r²SCAN+rVV10//rev-vdW-DF2 run on Al(CH3)2Cl* + TiBr4* ⟶ Al(CH3)2BrCl* + TiBr3* step at the Al-terminated γ-TiAl (110) slab (remark: this method puts whole depositions too far uphill; the energy of spin polarization is rev-vdW-DF2's; the slab's lower magnetic state isn't used) finished: reaction energy with each species adsorbed separately = 0.54 eV
optB88-vdW//r²SCAN+rVV10 run on clean Cu(111), reaction C4H10N* → C4H9* + HN* at a full inhibitor layer of butylamine (bound by BuNH2 → C4H10N* + ½ H2; 6.1 per nm²), simulation cell cross-section 1.48 nm² (remark: r2SCAN+rVV10 missed its lab check on layers' densities and losses; the products may lie far above their lowest places) finished: reaction energy excluding product desorption = 1.63 eV
RPBE//r²SCAN+rVV10 run on Ir(111) with 1.0 O/nm² on the terrace, etch step *Ir + *O → IrO(g) (the Ir is an adatom, and takes O from the terrace), 1.02 nm^2 surface supercell (remark: not checked against measurements; its electronic state is in doubt; the open-shell product is less sure) finished: reaction energy with the separated products as the final state = 3.50 eV
rev-vdW-DF2 run on reaction Ti(CH3CH(CH3)O)3(NH2)* → Ti(CH3CH(CH3)O)2(NH2)* + CH3CH(CH3)O* on N/Ti-terminated TiN(100) (remark: this method puts whole depositions too far uphill) finished: reaction energy with each species adsorbed separately = 1.36 eV